When trigonal ordered InP0.75As0.25 (#156) is calculated with HISS, the computed band gap E_g is 1.41 eV. We ran HSE06+D3(BJ) on monoclinic ordered GeS0.5Se1.5 (#6) and found that its computed band gap E_g is 0.47 eV. When tetragonal ordered Hg0.5Zn0.5Se (#115) is calculated with DFT-HSE06, the computed band gap E_g is 0.89 eV. We ran HSE06@PBE on trigonal YAlN2 (yttrium aluminum nitride) (#156) and found that its computed band gap E_g is 2.84 eV. When orthorhombic MnFeCo6B4 (manganese iron cobalt boride) (#38) is calculated with PBEsol+DMFT, the computed band gap E_g is 0.00 eV. When monoclinic ordered Sc0.4In0.2Al0.4N (#12) is calculated with DD-r²SCANH, the computed band gap E_g is 3.23 eV. When beta-strontium carbodiimide (+5.4% shear strain between [11-20] and [0001]) is calculated with DFT (LDA), the computed band gap E_g is 2.93 eV. We ran GW (G0W0@r²SCAN) on tetragonal LiAgGa2S4 (lithium silver gallium sulfide) (#121) (-1.2% biaxial strain in the (001) plane) and found that its computed band gap E_g is 2.99 eV.